DFT results

| compound | space group | case | method | remark | result | measured |
|---|---|---|---|---|---|---|
| marcasite FeS2 | Pnnm | +2% biaxial strain in the (001) plane | GGA-PBE | doubtful | direction-averaged hole mass mh (harmonic mean) 0.886 m_0 | - |
| Pd3PtAl3Ge | R3 | - | GGA-PBEsol | - | density of states within about 0.2 eV of the Fermi energy 0.229 states/eV per atom | - |
| cubic Ca6SnO8 | Fm-3m, no. 225 | - | GGA-PBEsol | - | electron effective mass m* 0.41 m_0 | - |
| tetragonal ordered CsIn0.5Ga0.5Se2 | I-42m, no. 121 | - | mBJ | - | electron effective mass m* 0.47 m_0 | - |
| rhombohedral InGa4AlP6 | R3, no. 146 | -1% biaxial strain in the (0001) plane | GGA-PBEsol | - | εs 12.2 | - |
| tetragonal zinc silicon phosphide | P4/mmm, no. 123 | - | r²SCAN | doubtful | average Fermi velocity 10.27 10⁵ m/s | - |
| trigonal Ba2SrTi3O9 | P3m1, no. 156 | +1.5% biaxial strain in the (001) plane | MACE-MPA-0 (machine-learned potential) | doubtful: the cells may differ in a second way, such as a distortion that only some of them made, so their differences needn't come from the stated change | E(ε) − E(0) 4.410 meV atom⁻¹; ⟨σ∥⟩ (tension positive) 3.636 GPa | - |
| tetragonal LaYLu2O6 | P4/mmm, no. 123 | - | RPBE | - | volume per atom 15.2 Å^3/atom | - |
| orthorhombic ordered BiOI0.5Cl0.5 | Pmn2_1, no. 31 | - | PBE+D3(BJ) | - | volume per atom 22.6 Å^3/atom | - |
| Pb4SOSeTe | Pm | - | rVV10 | - | calculated minimum direct energy gap 0.929 eV | - |
| 3C-SiC | F-43m | - | HSE | - | calculated minimum direct energy gap 6.011 eV | smallest direct gap = 6.0 eV (3C, 298 K) |
| W3MoSSe7 | P3m1 | +2% biaxial strain in the (0001) plane, other dimensions held | r²SCAN+rVV10 | - | direction-averaged hole mass mh (harmonic mean) 0.864 m_0 | - |